{"compound": "Ga3Ge8K3Sn12", "space_group": "Pm-3n, no. 223", "system": "(2 1 0) surface plane", "method": "r2SCAN", "specific surface energy [J/m2]": 0.7}